{"compound": "gold indium antimonide Au4InSb", "space_group": "F-43m, no. 216", "method": "rSCAN", "remark": "doubtful: it includes the strain energy of another functional's geometry", "heat of formation [eV per atom]": 0.0}
{"compound": "SnSiS2Se2", "system": "freestanding sheet, +2.4% biaxial strain in its plane", "method": "DFT-PBEsol", "ΔE vs. the undeformed cell [meV atom⁻¹]": 12.74, "avg. in-plane σ_2D (tension > 0) [N/m]": 2.290}
{"compound": "Ga3AlP3As", "space_group": "R3m", "system": "+3% biaxial strain in the (0001) plane", "method": "DFT-PBEsol", "strain perpendicular to the (0001) plane [%]": -1.346}
{"compound": "NaNbS2", "space_group": "P63/mmc", "system": "-1.5% biaxial strain in the (10-10) plane", "method": "PET-OMAD-S (machine-learned potential)", "remark": "without LO-TO splitting", "highest-frequency Γ mode without LO–TO splitting [cm⁻¹]": 405}